DFT results

According to DFT-PBEsol, NaLi2AgIn2Ga2S8 (space group C2, No. 5) has a NaLiInGaS4–LiAgInGaS4 mixing energy (I-4 endmembers as reference) of 3.690 meV per atom.